{"formula": "K2OsF6", "sg": "P-3m1, trigonal", "xc": "r2SCAN meta-GGA", "minimum Os–F interatomic distance [angstrom]": 1.95, "minimum K–F interatomic distance [angstrom]": 2.76}
{"formula": "Ag3Zn7Al", "sg": "P3m1, trigonal", "xc": "r2SCAN meta-GGA", "NN Zn–Zn separation [angstrom]": 2.71, "minimum Ag–Al interatomic distance [angstrom]": 2.72}
{"formula": "TlBe2F5", "sg": "C2/c, monoclinic", "xc": "r2SCAN meta-GGA", "minimum Be–F interatomic distance [angstrom]": 1.50, "minimum Tl–F interatomic distance [angstrom]": 2.84}
{"formula": "C2H10N2OS3W", "sg": "P21/c, monoclinic", "xc": "r2SCAN+rVV10", "minimum N–H interatomic distance [angstrom]": 1.03, "minimum H–C interatomic distance [angstrom]": 1.09, "minimum H–O interatomic distance [angstrom]": 1.73, "minimum W–O interatomic distance [angstrom]": 1.77, "minimum W–S interatomic distance [angstrom]": 2.18}
{"formula": "Ag4InF7", "sg": "P-1, triclinic", "xc": "r2SCAN meta-GGA", "minimum In–F interatomic distance [angstrom]": 2.06, "minimum Ag–F interatomic distance [angstrom]": 2.21}
{"formula": "LiCaCeCl6", "sg": "P-31c, trigonal", "xc": "r2SCAN+U", "minimum Li–Cl interatomic distance [angstrom]": 2.60, "minimum Ca–Cl interatomic distance [angstrom]": 2.76, "minimum Ce–Cl interatomic distance [angstrom]": 2.77}
{"formula": "ordered Hf0.5Ti0.5FeRhAl", "sg": "P-4m2, tetragonal", "xc": "r2SCAN meta-GGA", "minimum Fe–Al interatomic distance [angstrom]": 2.58, "minimum Rh–Al interatomic distance [angstrom]": 2.58, "minimum Ti–Fe interatomic distance [angstrom]": 2.58, "minimum Ti–Rh interatomic distance [angstrom]": 2.58, "minimum Hf–Rh interatomic distance [angstrom]": 2.64}
{"formula": "RhZn5", "sg": "Cmmm, orthorhombic", "xc": "r2SCAN meta-GGA", "minimum Rh–Zn interatomic distance [angstrom]": 2.65, "NN Zn–Zn separation [angstrom]": 2.65}